According to DFT-HSE06, a bromine substitutional on selenium in As₂Se₃ [C2/m, No. 12] (4i Wyckoff site, 3 As neighbours, mean distance 2.62 Å, chemical potentials set to the elemental phases) (remark: not checked against measurements) has a formation energy (E_F = E_g/2) of -0.34 eV, a thermodynamically stable charge state at E_F = E_VBM + E_g/2 of 1 e, a formation energy (charge +1, Fermi level at VBM) of -0.85 eV and a formation energy (charge -1, Fermi level at VBM) of 0.84 eV.
At the rev-vdW-DF2 with HSE06 band edges level, a gallium substitutional on germanium in cristobalite-like GeSe₂ [I4̄2d, No. 122] (atoms exchanged with reservoirs of the pure elements) (remark: not checked against measurements) shows a formation energy (E_F = E_g/2) of -0.53 eV and a thermodynamically stable charge state at E_F = E_VBM + E_g/2 of -1 e.
At the r²SCAN+rVV10 with HSE06 band edges level, a tungsten substitutional on zinc in cubic ZnTe (growth conditions chosen to minimise the dopant's formation energy, chemical potentials of 0 eV (W) and -0.9 eV (Zn) referenced to the elements) (remark: not checked against measurements) shows a formation energy (E_F = E_g/2) of 3.79 eV.
According to r²SCAN with HSE06 band edges, a gold substitutional on hafnium in hafnium oxide HfO₂ [Pca2₁, No. 29] (atoms exchanged with reservoirs of the pure elements) (remark: not checked against measurements) has a formation energy (E_F = E_g/2) of 11.38 eV and a thermodynamically stable charge state at E_F = E_VBM + E_g/2 of -2 e.
According to DFT-HSE06, a tantalum substitutional on indium in ordered In₀.₇₅Al₀.₂₅As [P4̄3m, No. 215] (ordered compound, μ_i set to the pure elements) (remark: a hybrid suits this metal reservoir poorly; not checked against measurements) has a formation energy (E_F = E_g/2) of 1.63 eV, a thermodynamically stable charge state at E_F = E_VBM + E_g/2 of 1 e, a formation energy (charge +2, Fermi level at VBM) of 0.79 eV, a formation energy (charge +1, Fermi level at VBM) of 1.11 eV and a formation energy (charge 0, Fermi level at VBM) of 1.96 eV.
At the r²SCAN with HSE06 band edges level, nickel at an interstitial site in anosovite-type Ta₃N₅ (atoms exchanged with reservoirs of the pure elements) (remark: a lower state may be missing; not checked against measurements) shows a formation energy (E_F = E_g/2) of 0.38 eV and a thermodynamically stable charge state at E_F = E_VBM + E_g/2 of 1 e.
At the r²SCAN+rVV10 with HSE06 band edges level, a nitrogen substitutional on sulfur in 2H-WS₂ (atoms exchanged with reservoirs of the pure elements) (remark: not checked against measurements) shows a formation energy (E_F = E_g/2) of 1.22 eV and a thermodynamically stable charge state at E_F = E_VBM + E_g/2 of -1 e.
At the r²SCAN with HSE06 band edges level, Cd on Si's site in β-Si3N4 [P63/m] (with the pure elements as reservoirs) (remark: not converged with the cell's size; not checked against measurements) shows a formation energy (E_F = E_g/2) of 5.64 eV and a thermodynamically stable charge state at E_F = E_VBM + E_g/2 of -2 e.
According to rev-vdW-DF2 with HSE06 band edges, a chromium substitutional on arsenic in α-As₂Te₃ [C2/m, No. 12] (4i Wyckoff site, 6 Te neighbours, mean distance 2.87 Å, chemical potentials set to the elemental phases) (remark: not checked against measurements) has a formation energy (E_F = E_g/2) of -0.54 eV and a thermodynamically stable charge state at E_F = E_VBM + E_g/2 of 0.00 e.
According to rev-vdW-DF2 with HSE06 band edges, Al on Nb's site in ferroelectric LiNbO3 [R3c] (with the pure elements as reservoirs) (remark: not checked against measurements) has a formation energy (E_F = E_g/2) of 2.39 eV and a thermodynamically stable charge state at E_F = E_VBM + E_g/2 of -2 e.
According to rev-vdW-DF2 with HSE06 band edges, titanium at an interstitial site in polar orthorhombic ZrO₂ (atoms exchanged with reservoirs of the pure elements) (remark: a lower state may be missing; not checked against measurements) has a formation energy (E_F = E_g/2) of 0.63 eV and a thermodynamically stable charge state at E_F = E_VBM + E_g/2 of 3 e.
At the DFT-HSE06 level, a tin substitutional on boron in BN [F4̄3m, No. 216] (atoms exchanged with reservoirs of the pure elements) (remark: a lower state may be missing; not checked against measurements) shows a formation energy (E_F = E_g/2) of 10.86 eV, a thermodynamically stable charge state at E_F = E_VBM + E_g/2 of 1 e and a formation energy (charge +1, Fermi level at VBM) of 7.96 eV.